Calculated properties

| Crystal | Symmetry | Functional | Remark | Enthalpy of formation [eV atom⁻¹] |
|---|---|---|---|---|
| Au2SbF8 | C2/m | DFT-LDA | doubtful: it includes the strain energy of another functional's geometry | -1.50 |